First-principles data

r²SCAN shifted to the HSE06 gap predicts that Rb2Be3S4 in Ibam has a n(0) of 2.03, an optical permittivity ε_opt of 4.11, a real refractive index (589 nm) of 2.08, a birefringence in the long-wavelength limit of 0.038, a double refraction for 589 nm light of 0.042 and a νd of 30.
r2SCAN predicts that tetragonal SrPt4Ge2 in P42/mnm, no. 136 has an absorption cross section per unit volume of a small sphere in water from 400 to 700 nm of 17 μm²/μm³ and an absorption cross section per unit volume of a small sphere in water from 700 to 1350 nm of 5.1 μm²/μm³.
r²SCAN+rVV10 gives monoclinic K2OsBr2Cl4 in C2/m, no. 12 a total magnetic moment per atom of 0.00 Bohr magnetons per atom.
r²SCAN+rVV10 shifted to the HSE06 gap predicts that triclinic C14H15N3S in P-1, no. 2 has a n (λ = 589 nm, E at 26° to c) of 1.72, a real part of the refractive index at 589 nm with the electric field 3° off the b axis of 2.00 and an index of refraction at 42° to the a-axis for a wavelength of 589 nm of 2.09.
r2SCAN predicts that monoclinic V2Ni2Rh in C2/m, no. 12 has an incompressibility of 222 GPa.
r²SCAN+rVV10 gives orthorhombic ordered CsI0.2Br0.8 in Immm, no. 71 a cell volume per atom of 49.0 A^3/atom.
r2SCAN predicts that tetragonal TaWIr6 in P4/mmm, no. 123 has an E_f of -0.53 eV atom⁻¹.
r2SCAN predicts that tetragonal Pd2AuZn3 in P4/mmm, no. 123 has an unscreened free-electron (Drude) plasma energy of 7.29 eV, a lowest unscreened intraband plasma energy over electric-field directions of 6.91 eV, a Q_LSP (−ε′/ε″) at 633 nm of 2.3, a solar absorptance αs (opaque) of 23 %, a visible transmittance T_vis at a film thickness of 10 nm of 49 % and a spectral width of the indefinite-permittivity range of 0.00 eV.
r2SCAN gives triclinic Ba6Cu11F34 in P-1, no. 2 a linear pressure coefficient of Eg of -43.0 meV/GPa, a theoretical band gap volume deformation potential of 2.47 eV, a theoretical dE_g^dir/d ln V of 2.47 eV, a logarithmic derivative of the magnetic moment with respect to volume of 0.07 and a bulk modulus of 57.4 GPa.
r²SCAN+U predicts that monoclinic Sr2CoF6 in P21/c, no. 14 has a number of electrons in occupied 3d states per Co atom of 7.2, a band center ε_3d − E_VBM of occupied Co states of -2.20 eV, a number of electrons in occupied 2p states per F atom of 5.8 and a band center ε_2p − E_VBM of occupied F states of -3.52 eV.
r2SCAN predicts that tetragonal CoPtZn2 in P4/mmm, no. 123 has an imaginary part of the interband dielectric function at 0.5 eV of 43, an imaginary part of the interband dielectric function at 0.75 eV of 40, an imaginary part of the interband dielectric function at 1 eV of 44, an imaginary part of the interband dielectric function at 1.25 eV of 34, an imaginary part of the interband dielectric function at 1.5 eV of 28 and an imaginary part of the interband dielectric function at 2 eV of 23.
r²SCAN+SOC gives orthorhombic Mn2CoGe in Imm2, no. 44 a m_orb(Co) for M ∥ a of 0.061 μ_B and a m_orb(Co) for M ∥ b of 0.056 μ_B.
r²SCAN+rVV10 shifted to the HSE06 gap gives triclinic CeSe2Br2 in P-1, no. 2 a n(0) of 2.46, an optical permittivity ε_opt of 6.05, a real refractive index (589 nm) of 2.58, a birefringence in the long-wavelength limit of 0.204, a double refraction for 589 nm light of 0.156 and a threshold energy for direct absorption of 1 per micrometer of 1.63 eV.
r2SCAN gives orthorhombic TiSnBi in Fddd, no. 70 an imaginary part of the interband dielectric function at 0.5 eV of 71, an imaginary part of the interband dielectric function at 0.75 eV of 47, an imaginary part of the interband dielectric function at 1 eV of 38, an imaginary part of the interband dielectric function at 1.25 eV of 38, an imaginary part of the interband dielectric function at 1.5 eV of 32 and an imaginary part of the interband dielectric function at 2 eV of 26.
r2SCAN predicts that orthorhombic TaNi2B2 in Cmc21, no. 36 has an orbital-resolved DOS at EF for Ta 5d (eV⁻¹ per Ta atom) of 0.74, an orbital-resolved DOS at EF for Ni 3d (eV⁻¹ per Ni atom) of 0.59 and an orbital-resolved DOS at EF for B 2p (eV⁻¹ per B atom) of 0.18.
r²SCAN+rVV10 gives trigonal Cs3Ag2CdBr9 in P-3m1, no. 164 a number of electrons in occupied 5p states per Cs atom of 6.0, a mean energy of the filled cesium 5p states measured from the Fermi level of -6.99 eV, a number of electrons in occupied 4d states per Ag atom of 9.6, a mean energy of the filled silver 4d states measured from the Fermi level of -3.65 eV, a number of electrons in occupied 4d states per Cd atom of 10 and a mean energy of the filled cadmium 4d states measured from the Fermi level of -7.93 eV.
r2SCAN predicts that orthorhombic TiFePd4 in Cmmm, no. 65 has an imaginary part of the interband dielectric function at 0.5 eV of 56, an imaginary part of the interband dielectric function at 0.75 eV of 43, an imaginary part of the interband dielectric function at 1 eV of 29, an imaginary part of the interband dielectric function at 1.25 eV of 27, an imaginary part of the interband dielectric function at 1.5 eV of 31 and an imaginary part of the interband dielectric function at 2 eV of 27.
r²SCAN+rVV10 predicts that monoclinic NiIrSb6 in C2/m, no. 12 has a number of electrons in occupied 3d states per Ni atom of 8.9, a mean energy of the filled nickel 3d states measured from the Fermi level of -2.84 eV, a number of electrons in occupied 5d states per Ir atom of 8.2, a mean energy of the filled iridium 5d states measured from the Fermi level of -3.61 eV, a number of electrons in occupied 5s states per Sb atom of 1.7 and a mean energy of the filled antimony 5s states measured from the Fermi level of -9.91 eV.
HSE06 gives monoclinic Fe3O2F4 in C2/m, no. 12 a theoretical direct band gap of 1.39 eV.
r²SCAN+U gives CoMnAlO4 in P4122 a theoretical bandgap of 2.12 eV.
r²SCAN+rVV10 gives triclinic BaHgSn2Cl8 in P-1, no. 2 a number of electrons in occupied 5p states per Sn atom of 1.4, a number of electrons in occupied 3p states per Cl atom of 5.6 and a band center ε_3p − E_VBM of occupied Cl states of -2.13 eV.
r²SCAN+U gives orthorhombic NaCu3F6 in Cmmm, no. 65 an orbital-resolved DOS at EF for Cu 3d (eV⁻¹ per Cu atom) of 1.23 and an orbital-resolved DOS at EF for F 2p (eV⁻¹ per F atom) of 0.095.
r2SCAN predicts that cubic ordered Cu4Te0.5S2.5 in F-43m, no. 216 has an orbital-resolved DOS at EF for Cu 3d (eV⁻¹ per Cu atom) of 0.23, an orbital-resolved DOS at EF for Te 5s (eV⁻¹ per Te atom) of 0.005, an orbital-resolved DOS at EF for Te 5p (eV⁻¹ per Te atom) of 0.53 and an orbital-resolved DOS at EF for S 3p (eV⁻¹ per S atom) of 0.30.
r2SCAN predicts that orthorhombic BaO3 in Aea2, no. 41 has an average atomic basin volume of barium from Bader analysis of 24.8 Å^3 and an average atomic basin volume of oxygen from Bader analysis of 14.1 Å^3.
r2SCAN predicts that orthorhombic WMoB in Fmmm, no. 69 has a bare plasma frequency ωpl of 5.84 eV, a root-mean-square Fermi velocity of 5.18 ×10⁵ m/s, an electrical resistivity times electron MFP of 8.12 ×10⁻¹⁶ Ω m², an ωp,min of 5.50 eV, a maximum plasma energy ħω_p of 6.32 eV and a ρλ product along the best axis of 7.00 ×10⁻¹⁶ Ω m².
r2SCAN gives monoclinic Cs3Cr2O8H in C2/c, no. 15 a first-neighbor distance r(O–H) of 1.21 Å, a first-neighbor distance r(Cr–O) of 1.62 Å and a first-neighbor distance r(Cs–O) of 3.05 Å.
r²SCAN+rVV10 predicts that monoclinic C2H10CdCl4N2 in P21/c, no. 14 has an elastic stiffness constant C46 of -0.3 GPa.
r²SCAN+rVV10 shifted to the HSE06 gap gives ZrSe2 in I4/m a n(0) of 3.06, an optical permittivity ε_opt of 9.34, a real refractive index (589 nm) of 4.18, a birefringence in the long-wavelength limit of 0.332, a double refraction for 589 nm light of 0.739 and a threshold energy for direct absorption of 1 per micrometer of 1.42 eV.
r²SCAN+rVV10 gives α-PtO2 in P63mc, no. 186 a number of electrons in occupied 5d states per Pt atom of 7.6, a band center ε_5d − E_VBM of occupied Pt states of -3.77 eV, a number of electrons in occupied 2p states per O atom of 4.8 and a band center ε_2p − E_VBM of occupied O states of -4.33 eV.
r²SCAN+rVV10 gives triclinic C12H12AgN3O3S in P-1, no. 2 a distance to the convex hull of 352 meV per atom, a cohesion energy of 4.75 eV atom⁻¹ and a mass per unit volume of 1.98 g/cm3.
r2SCAN predicts that tetragonal CaPdAuGe in P4/nmm, no. 129 has an unscreened free-electron (Drude) plasma energy of 4.64 eV, a lowest unscreened intraband plasma energy over electric-field directions of 4.31 eV, a lowest plasmon energy ħω_pl of 12.40 eV, a Q_LSP (−ε′/ε″) at 633 nm of 0.05, a solar absorptance αs (opaque) of 42 % and a visible transmittance T_vis at a film thickness of 10 nm of 36 %.
r²SCAN+rVV10 predicts that C14H18Cl3NO2S in P21 has a main component Vzz of the EFG tensor at N of 8.66 ×10²¹ V/m², an EFG asymmetry parameter η at the N site of 0.13, a N quadrupolar coupling magnitude of 4.28 MHz, a highest pure quadrupole resonance frequency of nitrogen of 3.35 MHz, a main component Vzz of the EFG tensor at S of -18.6 ×10²¹ V/m² and an EFG asymmetry parameter η at the S site of 0.22.